Calculated properties

the gas-phase protolysis Rh(CH2CHCH2)3 + HN(CH3)2 → Rh(CH2CHCH2)2(N(CH3)2) + CH3CHCH2 was studied in PBE0-D3(BJ)//ωB97X-D3(BJ) (remark: the same calculation in ωB97M-V missed its lab check on transition metals' reaction enthalpies), where its enthalpy change of the reaction at 298 K equals 76.6 kJ/mol.
the gas-phase reaction Ru(C2H5)Cp(CO)2 + cyclo[OSiH2OSiH2OSiH2OSiH2] → Ru(OSiH2OSiH2OSiH2OSiH2CH2CH3)Cp(CO)2 (second reactant: a molecular model of a siloxane ring of four Si; surface modeled: silica) was studied in r2SCAN-D4//ωB97X-D3(BJ) (remark: not checked against measurements), where its enthalpy change of the reaction at 298 K equals 92.3 kJ/mol.
the gas-phase reaction Al(CH3)F2 → Al(CH3)F + F was studied in ωB97M(2)//PBE0-D3(BJ) (remark: not checked against measurements), where its reaction enthalpy ΔrH at T = 298 K equals 656.1 kJ/mol.
Within ωB97M-V//PBE0-D3(BJ), the gas-phase reaction GeCl4 + H2O → GeCl3(OH) + HCl (remark: not checked against measurements) is found to have a reaction enthalpy ΔHr at T = 298 K of 24.7 kJ/mol, a reaction free energy at 298 K and 1 bar of 19 kJ/mol, a reaction free energy at 500 K and 1 bar of 14 kJ/mol and a reaction free energy at 700 K and 1 bar of 10 kJ/mol.
Within ωB97M-V//ωB97X-D3(BJ), the gas-phase reaction CoCp(CO)2 + SiH(NH2)3 → CoH(CO)2 + Si(NH2)3(cyclo[CHCHCHCHCH]) (second reactant: a molecular model of a hydride on nitride; surface modeled: silicon nitride) (remark: not checked against measurements) is found to have an enthalpy change of the reaction at 298 K of 174.4 kJ/mol, a free enthalpy of reaction ΔrG at 100 °C and 1 bar of 156.9 kJ/mol, a free enthalpy of reaction ΔrG at 200 °C and 1 bar of 152.0 kJ/mol, a free enthalpy of reaction ΔrG at 300 °C and 1 bar of 146.9 kJ/mol and a free enthalpy of reaction ΔrG at 400 °C and 1 bar of 141.7 kJ/mol.
the gas-phase reaction RuI3 → RuI2 + I was studied in optB88-vdW//PBE0-D3(BJ) (remark: not checked against measurements; spin-orbit coupling is treated only roughly), where its reaction enthalpy ΔrH at T = 298 K equals 214.7 kJ/mol.
Within PW6B95-D3(BJ)//ωB97X-D3(BJ), the insertion reaction TiF4 + SiCl2 → Ti(SiCl2F)F3 in the gas phase (remark: the same calculation in ωB97M-V missed its lab check on transition metals' reaction enthalpies) is found to have an enthalpy change of the reaction at 298 K of -82.0 kJ/mol.
the ligand redistribution MoF6(g) + Al(CH3)2Cl(g) → MoClF5(g) + Al(CH3)2F(g) was studied in PW6B95-D3(BJ)//ωB97X-D3(BJ) (remark: not checked against measurements), where its enthalpy change of the reaction at 298 K equals 0.1 kJ/mol.
Within PBE0-D3(BJ), the gas-phase reaction NiCl2 + H2 → NiHCl + HCl (remark: not checked against measurements) is found to have a reaction enthalpy ΔHr at T = 298 K of 135.6 kJ/mol and an entropy of reaction, ΔS_rxn (T = 298 K, P = 1 bar) of 40 J/(mol K).
the gas-phase reaction Hf(nBu)(NMe2)3 → HfH(NMe2)3 + C4H8 (C4H8: 1-butene) was studied in ωB97M(2)//PBE0-D3(BJ) (remark: not checked against measurements), where its reaction enthalpy ΔHr at T = 298 K equals 113.0 kJ/mol.
Within ωB97M-V//PBE0-D3(BJ), the gas-phase reaction SiI3N(CH3)2 → CH3NCH2 + SiHI3 (remark: not checked against measurements) is found to have a reaction enthalpy ΔrH at T = 298 K of 165.2 kJ/mol.
Within RPBE//PBE0-D3(BJ), the gas-phase reaction Ta(CH3)3Cl2 → Ta(CH2)(CH3)Cl2 + CH4 (remark: not checked against measurements) is found to have a reaction enthalpy ΔrH at T = 298 K of 25.6 kJ/mol.